First-principles data

Compound & Symmetry & System & Theory & Remark & Isotropic ¹³C hyperfine coupling constant [MHz] & ¹³C anisotropic hyperfine parameter b (A∥ = a + 2b) [MHz] \\
\hline
C & Fd-3m & Cd on C's site, charge 0, spin 1, about C3v symmetry, nucleus: C with 3 C at 1.48 to 1.50 Å and 1 Cd at 1.92 Å, with the most spin, mean of 3 alike & r²SCAN on HSE06 geometries & in a test radical the isotropic part was over 25% off the all-electron value & 37.9 & 24.6 \\
zinc-blende SiC & - & C-on-Si antisite next to a C-on-Si antisite (C_Si–C_Si), 3C polytype, charge +1, spin 1/2, about Cs symmetry, nucleus: C with 3 C at 1.52 to 1.53 Å, part of the defect, 2.69 Å from the atom with the most spin & r²SCAN on HSE06 geometries & in a test radical the isotropic part was over 25% off the all-electron value & 2.67 & -3.04 \\